First-principles data

monoclinic La4Te2SeS (P2/m) / r²SCAN / θD from elastic constants: 242.2 K
monoclinic nickel palladium boride Ni5Pd3B4 (Cm) / MACE-MPA-0 (machine-learned potential) / θD from elastic constants: 409.1 K